Calculated properties

According to r2SCAN, AgPdSbS3 (space group P2_12_12_1) has a computed lowest direct bandgap including spin-orbit interaction of 0.96 eV.
According to r2SCAN+rVV10, Bi4Sb2S9 (space group C2/c) has a computed lowest direct bandgap including spin-orbit interaction of 1.45 eV.